Calculated properties

When crystalline Nb3TiC4 on amorphous Al2O3 with 7 O/nm² between them is calculated with r2SCAN meta-GGA (remark: a learned potential made the glass; this method failed its lab check), the EWF is 4.721 eV.

When largely disordered Re<sub>3</sub>Y on top of alumina, interfacial oxygen 2 nm⁻² is calculated with r2SCAN meta-GGA (remark: a learned potential made the glass; this method failed its lab check), the EWF is 3.583 eV.

We ran r2SCAN meta-GGA on largely disordered Mg<sub>3</sub>Tl on top of alumina, interfacial oxygen 4.5 nm⁻² (remark: a learned potential made the glass; this method failed its lab check) and found that its EWF is 3.064 eV.

When AlTa on top of alumina is calculated with r2SCAN meta-GGA (remark: a learned potential made the glass; this method failed a lab check: effective work function on HfO₂), the EWF is 3.774 eV.

When crystalline AgHf on top of alumina, interfacial oxygen 2 nm⁻² is calculated with r2SCAN meta-GGA (remark: a learned potential made the glass; this method failed its lab check), the EWF is 3.638 eV.

When crystalline Nb<sub>3</sub>Ti on top of alumina, interfacial oxygen 4.5 nm⁻² is calculated with r2SCAN meta-GGA (remark: a learned potential made the glass; this method failed its lab check), the EWF is 4.083 eV.

We ran r2SCAN meta-GGA on Nb<sub>3</sub>Ag on top of hafnium oxide (remark: a learned potential made the glass; this method failed a lab check: effective work function on HfO₂) and found that its EWF is 3.774 eV.

We ran r2SCAN meta-GGA on crystalline Nb<sub>3</sub>AlN<sub>4</sub> on top of zirconia, interfacial oxygen 7 nm⁻² (remark: a learned potential made the glass; this method failed its lab check) and found that its EWF is 4.841 eV.